1. interfacial N dangling bond backed by three Ga, with Cl added, in Si3N4 on the polar faces of Al0.25Ga0.75N, 1.0 Å deep in Al0.25Ga0.75N, interface 2, N-face (000-1) Al0.25Ga0.75N/Si3N4: HSE06 (remark: one site in one model; the passivant doesn't stay bonded at the defect; the defect moves or rebonds away from this site) total spin magnetic moment (q = -1) 1 Bohr magnetons, shortest bond distance from the Cl atom, to a neighbouring Si, charge state -1 2.284 Å, partial charge of the chlorine atom from intrinsic atomic orbitals, charge state -1 -0.19 e, highest Hirshfeld atomic spin density, on N, q = -1 0.60 Bohr magnetons
2. interstitial O near the interface of amorphous HfO2 on amorphous In3GaZn2O8, 5.1 Å into the amorphous HfO2 from interface 1, bonded to 3 Hf + 1 O at charge +2, bonded to 3 Hf at charge -2: r2SCAN (remark: one site in one model; shallow levels aren't counted; includes a wider rearrangement of the stack; the defect moves or rebonds away from this site) stable charge state at the a-In3GaZn2O8 VBM 0.00 e, most stable charge state when EF lies at the CBM of a-In3GaZn2O8 -2 e
3. CF adsorbate on Ir(100): optB88-vdW//rev-vdW-DF2 (remark: the same calculation in rev-vdW-DF2 missed its lab check) E_f [CH4(g)/HF(g)/H2(g) reference] 0.96 eV
4. low-cristobalite SiO2(101) (single-silanol coverage: 4.9 nm⁻²), band of the O-H stretch of weakly hydrogen-bonded OH bonded to Si (the lower in wavenumber of 2 such; 3 modes per cell) at the reacting site before the step O-SiMe3* + AlCl3 → O-AlCl2* + SiMe3Cl (earlier: SiMe3(NMe2) binds at O-H and loses NMe2 as HNMe2), A_cell = 1.6 nm²: rev-vdW-DF2 average length of the stretching bonds 0.981 Å
5. aqueous cleavage of the Si-O bond of Si(OH)3-OH by water (helped by acetic acid), 3 extra explicit H2O, [etchant] = 1 M, associative pathway: r²SCAN-D4/SMD//B3LYP-D4 (remark: this method missed its lab check) free energy of activation ΔG_act (25 °C, max. rise from reactants or any prior minimum) 58.2 kJ mol⁻¹, log10 k (Eyring, per bond, k in s⁻¹, 25 °C, 1 M etchant) 2.6
6. bare W(110), C atom (in CO; bonded to O, and to 3 W of the surface) of the adsorbed product of the step Ni(CO)4 → Ni(CO)3* + CO*, coverage 0.88 per nm²: r²SCAN+rVV10 (remark: the product may have lower forms) bonded C–O distance 1.25 Å, minimum C–W bond distance to the substrate 1.99 Å, max. C-W bond length (adsorbate-substrate) 2.56 Å, vertical distance above the highest heavy atom of the adsorbate-free surface 1.5 Å
7. amorphous In-Ga-Zn oxide (In:Ga:Zn = 1:3:6), O atom (bonded to 1 In, 2 Ga and 1 Zn; 3.97 Å from the defect) at interstitial H (charge +1; as a hydroxyl; nearest metals Zn at 2.3 Å, Zn at 2.4 Å, Zn at 2.8 Å, Zn at 2.9 Å and In at 2.9 Å): r2SCAN (remark: such values missed their lab check; a learned potential made the glass; the sign means little, as η is near 1) ¹⁷O NMR quadrupolar coupling parameter C_Q 4.12 MHz, ηQ 0.97
8. the aqueous cleavage of the Zr-O bond of ZrF3-OSi(OH)3 (a cluster model of a silicate of Zr) by HCl, 3 further explicit waters, etchant at 1 mol/L, its parts already together, a path on which the metal first binds the new group: r²SCAN-D4/SMD//B3LYP-D4 (remark: this method missed its lab check; in ωB97M-V/SMD it lies below a neighboring minimum, so is no barrier from that side; includes the metal's uptake of water; the metal may hold too few waters; forms with a further bridge, which can be much lower, were left out) G_rel of the 2nd TS (H transfer, 25 °C, reference: reactants at infinite separation) -62.8 kJ mol⁻¹
9. amorphous HfO2 on amorphous Al2O3, O atom (bonded to 2 Al at 1.75 to 1.77 Å with an angle of 110°; 4.8 Å into the amorphous Al2O3 from the interface) in a stack: HSE06 ΔSCF (remark: atoms' shifts narrowly missed their lab check; one small model of the interface) core-level shift (CLS) of O 1s from its mean binding energy at interior sites of the amorphous Al2O3 -0.46 eV
10. [Pt(C2H6NO)(OH)3(H2O)] in aqueous solution, octahedral, singlet, ligand bound by 1 alcohol O and 1 amine N; ligand, in any protonation state: ethanolamine: B3LYP-D4/C-PCM with 12 explicit outer waters average platinum–alcohol O bond length 1.985 Å, Pt–N(ligand amine) distance (mean) 2.062 Å, mean Pt–O(hydroxo) distance 2.024 Å, average platinum–water bond length 2.091 Å, number of hydrogen bonds donated to outer-sphere water molecules 6, number of hydrogen bonds accepted from outer-sphere water molecules 7
11. non-crystalline SiOCN with 11 atom % H (represented by Si40O40N18C10H14), reaction Si-C + CH3OH → Si-OCH3 + H-C of one molecule with one Si-C bond, reacting bond 1.98 Å, picked for a low TS and a low product, attacked Si CN = 2 O + 1 N + 1 C, leaving C CN = 2 H + 2 Si, angles to the bond 97°/109°/140°: r²SCAN+rVV10 (remark: this method missed its lab check on reaction energies; the glass is a bond-switching model) Gibbs energy of reaction ΔrG (25 °C, all partial pressures 1 bar) -2.66 eV, Gibbs energy of reaction ΔrG (400 °C, all partial pressures 1 bar) -2.05 eV, Gibbs energy of reaction ΔrG (900 °C, all partial pressures 1 bar) -1.28 eV
12. unfunctionalized GaN(10-10), ordered monolayer of the thiol C2H6S (R-SH → RS* + H*, R = ethyl, H* on a surface anion): rev-vdW-DF2 (remark: this kind of calculation missed its lab check) surface coverage that minimizes the energy per molecule (out of 2.43, 3.04 and 4.06) 3.04 molecules/nm²
13. BN in F-43m, recoiling N atom, T = 0 K, N = 184 atoms, CN = 4 (B), PKA direction [0.75 0.4 1], 54° off the PKA→B bond vector, impact parameter b = 0.9 Å to N 2.4 Å ahead: PBEsol molecular dynamics (remark: not checked against measurements) threshold displacement energy for any permanent damage 28.4 eV
14. diffusion of the pair of substitutional W and a vacancy on Rh sites in bulk CsCl-type RhAl: r2SCAN (remark: not checked against measurements) migration barrier Em 3.80 eV
15. Pbcn-phase HfO2 with 3.12% uncompensated O vacancies on the O sublattice, lattice-matched to the (001) plane of the polar phase at -2% biaxial strain, in its own lowest-energy orientation, Hf32O62 supercell: HSE06 on r²SCAN+rVV10 geometries (remark: not checked against measurements) highest occupied state relative to that of the polar Pca2_1 film (anion alignment) 0.22 eV, ΔE_CBM vs polar Pca21 film (anion alignment) -0.04 eV
16. distorted form of the adsorbate-free c-TaN(100) surface, C atom (bonded to 3 H and C; one of 4 alike) of intact adsorbed SiH3(NiPr2), areal coverage of 0.65 per square nanometer: r²SCAN on r²SCAN+rVV10 geometries (remark: the thin slab distorts; the surface is metastable, as it has a lower form; at best metastable, as a reacted form is lower) Bader effective charge of carbon in the ground state 0.04 e, full span of initial-state C 1s XPS shifts within the set of like atoms (highest − lowest) 0.09 eV